Simulation summary

orthorhombic Ba<sub>2</sub>YGa (space group Cmcm) was studied in r2SCAN meta-GGA, where its spin polarisation of the current, negative for the minority spin equals 0.00 %, its lowest plasma frequency of any direction equals 0.45 eV, its highest plasma frequency of any direction equals 1.80 eV, its resistivity times mean free path equals 77.7 10⁻¹⁶ Ω m², its resistivity times mean free path, along the best axis equals 53.2 10⁻¹⁶ Ω m² and its resistivity times mean free path, along the worst axis equals 624.0 10⁻¹⁶ Ω m².
rhombohedral Sn<sub>4</sub>As (space group R-3m) was studied in r2SCAN meta-GGA, where its spin polarisation of the current, negative for the minority spin equals 0.00 %, its lowest plasma frequency of any direction equals 5.33 eV, its highest plasma frequency of any direction equals 6.82 eV, its resistivity times mean free path equals 13.9 10⁻¹⁶ Ω m², its resistivity times mean free path, along the best axis equals 12.2 10⁻¹⁶ Ω m² and its resistivity times mean free path, along the worst axis equals 19.4 10⁻¹⁶ Ω m².
tetragonal In<sub>2</sub>BrCl<sub>2</sub> (space group P4/mmm) was studied in r2SCAN+rVV10, where its spin polarisation of the current, negative for the minority spin equals 0.00 %, its root-mean-square Fermi velocity equals 8.31 10⁵ m/s, its lowest plasma frequency of any direction equals 3.00 eV, its resistivity times mean free path equals 44.0 10⁻¹⁶ Ω m², its resistivity times mean free path, along the best axis equals 39.4 10⁻¹⁶ Ω m² and its resistivity times mean free path, along the worst axis equals 46.8 10⁻¹⁶ Ω m².
Within r2SCAN meta-GGA, trigonal WRe<sub>3</sub>C<sub>2</sub> (space group P3m1) is found to have a spin polarisation of the current, negative for the minority spin of 0.00 %, a lowest plasma frequency of any direction of 3.36 eV, a highest plasma frequency of any direction of 4.44 eV, a resistivity times mean free path of 14.8 10⁻¹⁶ Ω m², a resistivity times mean free path, along the best axis of 13.2 10⁻¹⁶ Ω m² and a resistivity times mean free path, along the worst axis of 19.4 10⁻¹⁶ Ω m².